Computed values

Lu6UO12 (R-3) by r²SCAN -> rise in the lattice thermal conductivity in r2SCAN at 300 K with one isotope of each element 0.02 %